DFT results

Compound; Space group; Case; Functional; Remark; Result
fcc Cu(111) / bcc Mo(001) junction; -; written bottom/top, 9:5 surface unit cells matched, mismatch strain up to 1.1%, each crystal twisted by 16° from the previous one (close-packed rows); PBEsol + Landauer transport; "the same calculation in r2SCAN missed its lab check; an idealized interface"; "ASR (area-specific resistance) 0.803 fΩ m²; electron reflection coefficient R (mean), bottom Cu side incidence 45.4 %; average electron reflection coefficient, incident from the top Mo 52.3 %; Landauer conductance divided by cross-sectional area 0.6081 ×10¹⁵ S/m²"
isolated neutral O–P atom pair; -; lowest-energy electronic solution found, head-on encounter, energy as E_CM; scalar-relativistic Hartree-Fock; not checked against measurements; "r_min(E = 1000 eV) 0.3249 Å; r_min(E = 3000 eV) 0.1943 Å"
bare Ru(0001); -; band of the up-and-down vibration of H bonded to three Ru (one mode per cell) at the reacting site before the step Et* + H* → C2H6 (earlier: C2H6 dissociates at a bond to H), 1.0 nm² cell; PBEsol; such values missed their lab check in r2SCAN+rVV10; harmonic normal-mode frequency 1154 cm^-1
SiO₂ (amorphous, 4.1 surface OH per nm²); -; "O atom (in C7H8OSi; bonded to C and Si; accepting an H bond from O) of the adsorbed product of the step O-H* + O-SiPh(OMe)2* → (O)2SiPh(OMe)* + MeOH (earlier: SiPh(OMe)3 binds at O-H and loses OMe as MeOH), surface concentration Γ = 0.69 nm⁻²"; r2SCAN ΔSCF on r2SCAN+rVV10 geometries; "not checked against measurements; one small patch, and a learned potential made the glass; the surface is metastable, as it has a lower form; the product may have lower forms"; "core-level O 1s binding-energy shift (relative to O bonded to C and Si in gaseous SiPh(OMe)3) 0.54 eV; initial-state part of the O 1s shift (relative to O bonded to C and Si in gaseous SiPh(OMe)3) 1.31 eV; final-state (screening) part of the O 1s shift (relative to O bonded to C and Si in gaseous SiPh(OMe)3) -0.77 eV"
the gas-phase dissociative ionization e⁻ + Ta(CH2Ph)Cl4 → TaCl4 + CH2Ph⁺ + 2 e⁻; -; -; PBE0-D3(BJ)//ωB97X-D3(BJ); not checked against measurements; thermodynamic energy threshold E_thr at 0 K 9.26 eV
the reaction Ni(tmeda)Cl2(g) + 5/6 Si3H8(g) → NiSi2(s) + tmeda(g) + 1/2 SiCl4(g) + 10/3 H2(g); -; tmeda: tetramethylethylenediamine; CCSD(T) with measured sublimation enthalpies and rev-vdW-DF2's formation energy of the solid; -; heat of reaction at 298 K (ΔH) -1.92 eV
bare W(110); -; ordered monolayer of the phosphonic acid C6H7O3P (R-PO(OH)2 → RPO3H* + ½ H2, R = phenyl), 4.72 molecules per nm², 2 per cell; rev-vdW-DF2; "this kind of calculation missed its lab check; such changes were mostly too negative"; work function change upon coating -3.10 eV
GaAs; F4̄3m; B substituting for Ga at the (110) antiphase boundary, after a lateral shift from the ideal structure, charge state 0; r2SCAN (VASP); "not checked against measurements; the reference site may not be converged"; E_seg at the site nearest the fault plane, negative for binding -0.260 eV
gas-phase DEA pathway from Te(NCO)₂ to the fragment anion NCO⁻ and its neutral counterpart Te(NCO); -; -; r2SCAN-D4//ωB97X-D3(BJ); not checked against measurements; thermodynamic energy threshold E_thr at 0 K -0.95 eV
H3SiNMe2 adsorbed on the clean Cu(111) surface; -; associative (non-dissociative) adsorption at 1.14 nm⁻²; RPA@PBEsol//r2SCAN+rVV10; "not checked against measurements; the RPA's k-mesh may be too coarse"; E_ads (negative for stable adsorption) -0.50 eV
Cl-passivated Si(001)-(2×1) with rebonded SB step edges; -; "reaction GeH4(g) + Cl* → GeH3* + HCl(g) (exchange with a surface group; the two bonds swap partners) at a surface Si atom that is rebonded to a step, 4.73 nm² simulation cell"; ωB97M-V//r2SCAN+rVV10 with a CCSD(T) cluster correction; not checked against measurements; "activation energy with respect to the adsorbed reactant 1.97 eV; E_TS − E(separated reactants) 1.66 eV; barrier for the back reaction of the adsorbed products 1.34 eV; overall reaction barrier, maximum energy rise from any state to a subsequent state, including product desorption 1.97 eV"
a-InGaZnO (In:Ga:Zn = 10:1:1); -; "O atom (bonded to 3 In; 3.53 Å from the defect) at an O vacancy holding one H (charge -1; as H on metal; the missing O was bonded to 3 In; nearest metals Ga at 1.6 Å, In at 2.1 Å, In at 2.1 Å, In at 2.2 Å and In at 3.9 Å)"; HSE06 on r2SCAN geometries; "such values missed their lab check; a learned potential made the glass; it may ionize in a larger cell; metals trap two of the electrons, and in HSE06 such forms are almost never as stable as charge +1"; ¹⁷O C_Q -4.72 MHz
TiSi₂; Fddd; V_TiV_Si, a shortest, b intermediate, c longest; PBEsol + transition-state theory with r2SCAN vibrations; "the same calculation in r2SCAN missed its lab check on diffusion in compounds; a lower path may exist"; lg D of the migrating defect in the [001] direction (c axis), D in cm² s⁻¹, 300 °C -14.9
sapphire (Al₂O₃); -; complex of silicon replacing aluminum and chlorine replacing oxygen (Si_{Al}–Cl_{O}), defect charge of 0; r2SCAN; -; "O Bader charge (mean of 2 atoms, 1.7 Å from defect centre) -1.69 e; QTAIM charge of a single O atom 2.2 Å away from the defect centre -1.69 e; O Bader charge (mean of 2 atoms, 2.4 Å from defect centre) -1.64 e; QTAIM charge of a single Al atom 2.6 Å away from the defect centre 2.49 e; QTAIM charge of a single O atom 2.8 Å away from the defect centre -1.67 e; QTAIM charge of a single Al atom 2.8 Å away from the defect centre 2.50 e"
gas-phase reaction BH2N(CH3)2 → BN(CH3)2 + H2; -; -; ωB97M-V//PBE0-D3(BJ); not checked against measurements; ΔH_298K of reaction 302.8 kJ/mol
2D SnS (monolayer, SnS prototype); -; at -2% strain along the armchair axis with the other axis held, in a form with no polar shift, on the polar form's lattice; r2SCAN+rVV10; not checked against measurements; energy referenced to the polar state 79.90 meV per 4-atom cell
Ir; Fm3̄m; freestanding 0.68-nm-thick (110)-oriented thin film, 5-atomic-layer slab, ordered N adsorption on the top side at a coverage of 9.5 × 10¹⁴ atoms/cm²; PBEsol + non-self-consistent spin-orbit coupling on rescaled r2SCAN geometries; -; density of states at the Fermi energy per conductor atom 1.13 states/(eV atom)
the gas-phase dissociative electron attachment e⁻ + FeH(CO)3 → FeH(CO)2⁻ + CO; -; -; r2SCAN-D4//ωB97X-D3(BJ); "not checked against measurements; the double hybrid and the other functionals disagree"; thermodynamic energy threshold E_thr at 0 K 0.05 eV
near-interface Si dangling bond (three Si–C back bonds) in polar-face 4H-SiC/SiO₂ after Cl addition; -; at a depth of 0.8 Å in 4H-SiC, measured from interface 1 between its Si face (0001) and SiO₂; r2SCAN; "one site in one model; the site was built around H, so may be tight; a lower structure may be missing; not checked against measurements"; "E_b(Cl) at constant q = 0 (vs. free Cl atom, E_b > 0 means bound) 3.00 eV; energy released on capture of an isolated chlorine atom from vacuum (E_F − E_V = 0 in 4H-SiC) 1.74 eV; BE w.r.t. free Cl atom (positive = bound, midgap E_F in 4H-SiC) 3.00 eV; Cl binding energy E_b (free-atom reference, positive if bound, E_F at the 4H-SiC CBM) 3.00 eV"
NH adlayer on the Mo/N-terminated β-Mo₂N(001) surface; -; periodic surface cell of 1.08 square nanometres; rev-vdW-DF2; "the surface itself rearranges; at best metastable in rev-vdW-DF2"; "electron work function at a surface coverage of 13.0 nm⁻² 3.44 eV; mean atoms-in-molecules (Bader) net charge per adsorbate at 13.0 per square nanometre -0.76 e"
pyridine adsorbed on amorphous HfO2 with 6.7 OH per nm²; -; coverage 0.84 per nm², intact; r2SCAN+rVV10; one small patch, and a learned potential made the glass; "adsorption-induced deformation energy of the surface 0.22 eV; E(adsorbate in adsorbed geometry) − E(relaxed free adsorbate) 0.01 eV; E_int between the deformed adsorbate and surface -1.60 eV; non-local dispersion part of the adsorption energy -0.49 eV"
gaseous Ru(C11H16N)2; -; from the crystal with space group P21212, 2 formula units per primitive cell, hypothetical packing copied from the Fe analogue; rev-vdW-DF2; -; "electric dipole moment 2.85 D; d_avg(Ru–C) 2.202 Å"
a-InGaZnO (In:Ga:Zn = 4:1:1); -; "O vacancy holding one H (charge 0; as H on metal; the missing O was bonded to 2 In, 1 Ga and 1 Zn; nearest metals Zn at 1.9 Å, In at 1.9 Å, Zn at 2.7 Å, In at 2.7 Å and In at 3.5 Å)"; r2SCAN; "not checked against measurements; a learned potential made the glass; it may ionize in a larger cell; this form is never the stable one in HSE06"; "root-mean-square width of the entire electron spin resonance spectrum arising from indium, gallium and hydrogen hyperfine interactions 155.1 mT; standard deviation of the full EPR spectrum due to In, Ga and H hyperfine splittings excluding the largest-contributing nucleus 15.8 mT; spin PR (fraction of the ~170-atom supercell) 0.060"
reaction Sc(CH3CH(CH2)CH3)Cp2* → ScCp2* + CH3CH(CH2)CH3* on Al/Sc-terminated Al3Sc(111); -; -; harmonic transition-state theory on optB88-vdW//rev-vdW-DF2; "the same calculation in rev-vdW-DF2 missed its lab check on barriers; a pose with a barely broken bond is lower"; "log10(k_f/s⁻¹) at 200 °C 11.6; log10(k_f/s⁻¹) at 300 °C 11.9; log10(k_f/s⁻¹) at 400 °C 12.2"
amorphous In-Ga-Zn oxide (In:Ga:Zn = 2:1:2); -; "O atom (bonded to 1 In, 1 Ga and 1 Zn; 2.64 Å from the defect) at interstitial H (charge -1; as a hydroxyl; nearest metals Zn at 2.4 Å, Zn at 2.4 Å, Zn at 2.6 Å, In at 2.9 Å and In at 3.0 Å)"; HSE06 on r2SCAN geometries; "such values missed their lab check; a learned potential made the glass; it may ionize in a larger cell; metals trap two of the electrons, and in HSE06 such forms are almost never as stable as charge +1; includes a lasting rearrangement of the glass"; ¹⁷O C_Q 4.94 MHz
amorphous In-Zn oxide (In:Zn = 1:1); -; "O atom (bonded to 4 In; 3.10 Å from the defect) at an O vacancy (charge +2; the missing O was bonded to 2 In and 1 Zn; nearest metals In at 2.0 Å, In at 2.1 Å, Zn at 2.8 Å, Zn at 3.3 Å and Zn at 3.5 Å)"; r2SCAN; "not checked against measurements; a learned potential made the glass; without the cell's charged background, about 0.2 eV higher per unit of positive charge; with the core hole its sign may differ"; "O 1s XPS binding energy shift (initial-state approximation) referenced to the mean of all O sites in the defect-free film 0.04 eV; ΔE_B(O 1s, initial state) with respect to the same site in the defect-free cell -0.01 eV"
amorphous-phase Hf₂Si₂O₅N₂; -; reaction Si-O + H2O → Si-OH + H-O of one molecule with one Si-O bond, attack on Si with 3 O and 1 N neighbours at one 1.64 Å bond chosen for a low-lying transition state, the departing O having 1 Si and 2 Hf neighbours at 90° and 138° to the bond; transition-state theory on r2SCAN+rVV10; "not checked against measurements; a learned potential made the glass; other bonds change too; includes the molecule's move from another atom, where it may react more easily; the attacked bond doesn't fully break; no tunnelling or back reaction"; "lg A at 25 °C (prefactor A in s⁻¹, incl. ZPVE contribution) 14.5; lg A at 400 °C (prefactor A in s⁻¹, incl. ZPVE contribution) 13.8; lg A at 900 °C (prefactor A in s⁻¹, incl. ZPVE contribution) 13.6"
breaking of the Sc-O bond in a cluster model of Sc₂O₃, Sc(OH)F(H₂O)-OSc(OH)₂(H₂O), on reaction with HCl in the aqueous phase; -; reactants plus 3 explicit H2O, preformed etchant complex conc. 1 M, incoming group attaches to the metal first; r2SCAN-D4/SMD//B3LYP-D4; "this method missed its lab check; the metal has fewer neighbors than in many solids, so may react far more easily than its film; the metal may hold too few waters; ωB97M-V's barriers on metals are below measured ones; forms with a further bridge, which can be much lower, were left out"; "maximum Gibbs energy rise from the reactants or any minimum to a later transition state at 25 °C 50.5 kJ/mol; log10 of the Eyring rate constant per bond (s⁻¹) at 25 °C and 1 M preassociated etchant 4.0"
clean Mo(110); -; Ru atom (bonded to 6 C, and to 4 Mo of the surface) of intact adsorbed Ru(EtCp)2, surface concentration Γ = 0.89 nm⁻²; r2SCAN on r2SCAN+rVV10 geometries; partly dissociated, with a bond stretched by over 18%; "net Bader charge of the ruthenium atom in the ground state 0.10 e; final-state Bader charge of Ru, including the core-hole charge -0.19 e; adsorbate Bader electron gain in the core-hole state (overstates charge transfer) 1.02"
gas-phase dissociative electron attachment e⁻ + 4-MeC6H4NH2 → C7H7⁻ (SMILES Cc1cc[c]cc1) + NH2; -; parent molecule: 4-methylaniline; ωB97M-V//ωB97X-D3(BJ); not checked against measurements; thermodynamic energy threshold E_thr at 0 K 3.41 eV
aqueous-phase Zn–O bond scission by HF in the Zn(OH)(H₂O)₂–OIn(OH)₂(H₂O) cluster model of In-, Ga-, Zn- or Sn-based oxides (IGZO, ITO, etc.); -; 3 additional explicit water molecules, 1 M etchant, pathway in which the metal first binds the incoming group; ωB97M-V/C-PCM//B3LYP-D4; "this method missed its lab check; the metal has fewer neighbors than in many solids, so may react far more easily than its film; the metal may hold too few waters; ωB97M-V's barriers on metals are below measured ones; forms with a further bridge, which can be much lower, were left out"; "maximum Gibbs energy rise from the reactants or any minimum to a later transition state at 25 °C 42.1 kJ/mol; log10 of the pseudo-first-order Eyring rate constant per bond in s⁻¹ at 25 °C and 1 mol/L etchant 5.4"
bare Pt(111); -; ordered monolayer of the thiol C4H10S (R-SH → RS* + ½ H2, R = butyl), 3.75 molecules per nm², 1 per cell; BEEF-vdW on rev-vdW-DF2 geometries; not checked against measurements; "reaction energy per molecule relative to the uncoated surface and gas-phase molecules (negative = favorable) -1.31 eV; work function of the bare surface 5.91 eV"